We ran r2SCAN meta-GGA on a neutral Ru vacancy (VRu) in ReRuB<sub>4</sub> (P-6m2) (24-atom cell) and found that its mean outward shift of the defect site's first shell of neighbours is -0.042 Å and its largest shift of a host atom is 0.100 Å.
We ran DFT (PBEsol) on a neutral O vacancy (VO) (site 2 of 3) in Ta<sub>2</sub>O<sub>5</sub> (tantalum(V) oxide) (Cmmm) (28-atom cell) and found that its mean outward shift of the defect site's first shell of neighbours is -0.019 Å and its largest shift of a host atom is 0.142 Å.
We ran DFT (PBE) on a neutral In vacancy (VIn) (8-fold site) in Ni<sub>3</sub>In<sub>2</sub>S<sub>2</sub> (R-3m) (28-atom cell) and found that its mean outward shift of the defect site's first shell of neighbours is 0.047 Å and its largest shift of a host atom is 0.063 Å.
When a neutral Te vacancy in Cd4Te3Se (R3m) (under -3% of biaxial strain in the (111) plane, 32-atom cell) is calculated with DFT-LDA, the mean outward shift of the defect site's first shell of neighbours is -0.423 Å and the largest shift of a host atom is 0.821 Å.
When a neutral W vacancy (VW) (next to 4 Mo and 4 W) in ordered W<sub>0.6</sub>Mo<sub>0.4</sub> (I4/mmm) (25-atom cell) is calculated with DFT (PBEsol), the mean outward shift of the defect site's first shell of neighbours is -0.018 Å and the largest shift of a host atom is 0.022 Å.
We ran DFT (PBEsol) on neutral C on the Si site (CSi) in C<sub>3</sub>Si (P-4m2) (under +1% of biaxial strain in the (001) plane, 32-atom cell) and found that its mean outward shift of the defect site's first shell of neighbours is -0.210 Å and its largest shift of a host atom is 0.213 Å.
We ran DFT (PBEsol) on a neutral Ga vacancy (VGa) in GaSb (gallium(III) antimonide) (P3m1) (36-atom cell) and found that its mean outward shift of the defect site's first shell of neighbours is -0.316 Å and its largest shift of a host atom is 0.424 Å.
When a neutral Lu vacancy (VLu) in RbLuOS (R3m) (28-atom cell) is calculated with DFT (PBE), the mean outward shift of the defect site's first shell of neighbours is 0.590 Å and the largest shift of a host atom is 0.595 Å.
When neutral P on the Ga site (PGa) in Ga<sub>2</sub>AlPAs<sub>2</sub> (I-4m2) (30-atom cell) is calculated with DFT (PBEsol), the mean outward shift of the defect site's first shell of neighbours is 0.041 Å and the largest shift of a host atom is 0.143 Å.
We ran DFT (PBE) on neutral S on the Mg site (SMg) (site 3 of 3) in Mg<sub>6</sub>ZnS<sub>7</sub> (R-3m) (42-atom cell) and found that its mean outward shift of the defect site's first shell of neighbours is 0.089 Å and its largest shift of a host atom is 0.236 Å.
We ran PBE+D3(BJ) on a neutral Se vacancy (site 2 of 2) in In4TeSe2S (P3m1) (32-atom cell) and found that its mean outward shift of the defect site's first shell of neighbours is -0.259 Å and its largest shift of a host atom is 0.262 Å.
When a neutral S vacancy (VS) in ordered HgS<sub>0.5</sub>Te<sub>0.5</sub> (P6<sub>3</sub>mc) (32-atom cell) is calculated with r2SCAN meta-GGA, the mean outward shift of the defect site's first shell of neighbours is -0.139 Å and the largest shift of a host atom is 2.071 Å.
We ran DFT (PBEsol) on a neutral Pd vacancy in Heusler LiPd2Ga (Fm-3m) (32-atom cell) and found that its mean outward shift of the defect site's first shell of neighbours is -0.112 Å and its largest shift of a host atom is 0.176 Å.
When a neutral Cd vacancy (VCd) in CdSiH<sub>6</sub> (R-3) (32-atom cell) is calculated with DFT (PBE), the mean outward shift of the defect site's first shell of neighbours is 0.083 Å and the largest shift of a host atom is 0.111 Å.
When a neutral Se vacancy (VSe) (next to 2 Mo and 1 W) in NbW<sub>2</sub>MoSe<sub>8</sub> (Pmm2) (24-atom cell) is calculated with rev-vdW-DF2, the mean outward shift of the defect site's first shell of neighbours is -0.036 Å and the largest shift of a host atom is 0.060 Å.
When the Se_S (q = 0) defect (site 2 of 2) in Cd₃SSeTe (P3m1) (supercell of 36 atoms) is calculated with DFT (PBE), the mean outward shift of the defect site's first shell of neighbours is 0.088 Å and the largest shift of a host atom is 0.096 Å.
When a neutral Ga vacancy (site 2 of 6) in Ga6PAs2Sb3 (Pm) (24-atom cell) is calculated with DFT (PBEsol), the mean outward shift of the defect site's first shell of neighbours is -0.343 Å and the largest shift of a host atom is 0.404 Å.
When a neutral Rh vacancy (11-fold site) in Rh3Si2 (P-3m1) (under -1% of biaxial strain in the (0001) plane, 30-atom cell) is calculated with DFT (PBEsol), the mean outward shift of the defect site's first shell of neighbours is -0.059 Å and the largest shift of a host atom is 0.214 Å.
We ran DFT (PBEsol) on neutral Tl on the In site (TlIn) in tetragonal thallium indium selenide (I4/mcm) (32-atom cell) and found that its mean outward shift of the defect site's first shell of neighbours is 0.072 Å and its largest shift of a host atom is 0.078 Å.
We ran DFT (PBEsol) on a neutral Si vacancy (VSi) (next to 1 Mo, 3 Nb, 5 Si and 1 W) in NbWMoSi<sub>6</sub> (Fmm2) (27-atom cell) and found that its mean outward shift of the defect site's first shell of neighbours is 0.010 Å and its largest shift of a host atom is 0.071 Å.
When a neutral F vacancy (VF) in CrF<sub>3</sub> (chromic fluoride) (R-3c) (32-atom cell) is calculated with DFT (PBEsol), the mean outward shift of the defect site's first shell of neighbours is 0.000 Å and the largest shift of a host atom is 0.071 Å.
We ran DFT (PBE) on a neutral Mn vacancy (VMn) in MnGa<sub>4</sub> (Im-3m) (30-atom cell) and found that its mean outward shift of the defect site's first shell of neighbours is -0.099 Å and its largest shift of a host atom is 0.112 Å.
We ran r2SCAN meta-GGA on a neutral Ge vacancy (VGe) in stannite copper cadmium germanium selenide (I-42m) (32-atom cell) and found that its mean outward shift of the defect site's first shell of neighbours is -0.137 Å and its largest shift of a host atom is 0.249 Å.
When a neutral Se vacancy (site 2 of 4) in Cu2FeSSe2 (P3m1) (36-atom cell) is calculated with DFT (PBEsol), the mean outward shift of the defect site's first shell of neighbours is -0.671 Å and the largest shift of a host atom is 1.044 Å.